Simulation summary

Q: What does r2SCAN+rVV10 give for Pb substituting for Cd in Cd2SnO4 (space group Pbam) (1 in 8)?
A: The substitution energy is 0.8 eV.

Task: estimate the DFT-HSE06 result for a S_O center (next to 2 Nb) in KNbO₃ (potassium niobate) (space group P4mm) (1 out of 24).
Answer: substitution energy 4.1 eV

Q: What does DFT-r2SCAN give for a Ge_Si center in Zn₂SnSiP₄ (space group I-4) (1 out of 5)?
A: The substitution energy is 0.5 eV.

Q: What does PET-OMat-S (machine-learned potential) give for a Cr_Cu center in Cu (copper) (1 out of 27)?
A: The substitution energy is 1.0 eV.

Q: What does mBEEF give for a Bi_Se center in Ag₂InGaSe₂Te₂ (space group C2) (1 out of 8) (remark: doubtful: it includes the strain energy of another functional's geometry)?
A: The substitution energy is 1.6 eV.

Task: estimate the DFT-HSE06 result for a Zn_Si center in HfCu₂Si₂ (space group I4/mmm) (1 out of 10).
Answer: substitution energy 0.0 eV

Task: estimate the DFT-PBEsol result for a Si_Al center in PtZn₂Al (space group P6₃/mmc) (1 out of 8).
Answer: substitution energy 0.4 eV

Q: What does DFT-r2SCAN give for a Zn_Ga center in Y₅Ru₂Ga (space group Fmmm) (1 out of 4)?
A: The substitution energy is 0.7 eV.

Task: estimate the DFT-HSE06 result for S substituting for B (6-fold site) in Ru2B3 (space group P63/mmc) (1 in 24).
Answer: substitution energy 2.5 eV

Task: estimate the DFT-HSE06 result for an Ir_Ti center in L12 TiPt₃ (space group Pm-3m) (1 out of 8).
Answer: substitution energy 4.8 eV

Task: estimate the DFT-r2SCAN result for a P_N center (next to 2 Hf and 4 Y) in Y₄HfN₅ (space group I4/m) (1 out of 15).
Answer: substitution energy 2.3 eV

Task: estimate the DFT-HSE06 result for a Ga_Hg center (site 2 of 2) in CdHg₃Te₄ (space group P-4m2) (1 out of 12).
Answer: substitution energy 0.4 eV

Task: estimate the MACE-MPA-0 (machine-learned potential) result for a Cu_Pt center (site 1 of 4) in Ti₂Pt₉Ge (space group P4/mmm) (1 out of 18).
Answer: substitution energy 0.2 eV

Task: estimate the HSE06+D3(BJ) result for a P_S center (site 2 of 2) in Pt₃S₂Se₂Te₂ (space group P3m1) (1 out of 8) (remark: doubtful: it includes the strain energy of another functional's geometry).
Answer: substitution energy -0.2 eV

Q: What does DFT-HSE06 give for Br substituting for S (3-fold site) in TlCuHfS3 (space group Cmcm) (1 in 18) (remark: doubtful)?
A: The substitution energy is 1.0 eV.

Task: estimate the DFT-r2SCAN result for Bi substituting for Hf in HfZr4N4 (space group I4/m) (1 in 4).
Answer: substitution energy 4.9 eV

Task: estimate the PET-OMat-S (machine-learned potential) result for a Pb_Cu center in MgCu₂GeTe₄ (space group I-42m) (1 out of 10).
Answer: substitution energy 0.6 eV

Q: What does DFT-r2SCAN give for Te substituting for P in TaP (space group I41md) (1 in 18)?
A: The substitution energy is 2.9 eV.

Task: estimate the DFT-HSE06 result for a Bi_C center in AgNCO (space group P2₁/m) (1 out of 8) (remark: doubtful: it includes the strain energy of another functional's geometry).
Answer: substitution energy 3.9 eV

Task: estimate the GAM result for Cu substituting for Ni (next to 1 Pd and 6 Te) in CoPdNi2Te6 (space group R3) (1 in 6).
Answer: substitution energy 0.4 eV

Q: What does GAM give for Zr substituting for Nb (site 3 of 6) in Nb3S5 (space group P1) (1 in 12) (remark: doubtful: it includes the strain energy of another functional's geometry)?
A: The substitution energy is -0.6 eV.

Task: estimate the DFT (LDA) result for an Ag_Au center in tetra-auricupride (AuCu) (1 out of 16) (remark: doubtful: it includes the strain energy of another functional's geometry).
Answer: substitution energy 0.2 eV

Q: What does DFT-HSE06 give for a Hg_Ga center in Ba₂RuIrGa₆ (space group Fm-3m) (1 out of 24)?
A: The substitution energy is 0.5 eV.

Q: What does DFT-HSE06 give for a S_Se center (next to 4 Cu) in Cu₄TeSe₅ (space group Pmmn) (1 out of 20) (remark: doubtful: it includes the strain energy of another functional's geometry)?
A: The substitution energy is 0.0 eV.

Q: What does optB88-vdW give for an I_Se center in kawazulite (Bi₂Te₂Se) (1 out of 7) (remark: doubtful: it includes the strain energy of another functional's geometry)?
A: The substitution energy is 0.1 eV.

Task: estimate the DFT-r2SCAN result for a Ti_Zr center in HfZrMoZn (space group P4mm) (1 out of 8).
Answer: substitution energy 0.1 eV

Task: estimate the DFT-r2SCAN result for an Al_Si center (next to 1 Ge, 4 Mo, 4 Si and 1 W) in W₂MoGe₃Si₃ (space group Fmm2) (1 out of 12).
Answer: substitution energy 0.0 eV

Q: What does PET-MAD-S 1.6 (machine-learned potential) give for Sn substituting for In (12-fold site) in Ag7Cu2In3 (space group Pm) (1 in 9)?
A: The substitution energy is 0.3 eV.

Task: estimate the MACE-MPA-0 (machine-learned potential) result for Zr substituting for Nb in PtNb2Te6 (space group C2/m) (1 in 10) (remark: doubtful: it includes the strain energy of another functional's geometry).
Answer: substitution energy -0.9 eV

Q: What does SevenNet-0 (machine-learned potential) give for As substituting for Ge in Hf3GeCN (space group P-3m1) (1 in 6)?
A: The substitution energy is -0.3 eV.

Task: estimate the DFT-r2SCAN result for Ti substituting for Nb (next to 4 Nb and 8 Pt) in Nb4RhPt3 (space group P4/mmm) (1 in 16) (remark: doubtful).
Answer: substitution energy -0.5 eV

Task: estimate the DFT-HSE06 result for a Bi_Sr center in rock salt strontium oxide (1 out of 16) (remark: doubtful: it includes the strain energy of another functional's geometry).
Answer: substitution energy 6.3 eV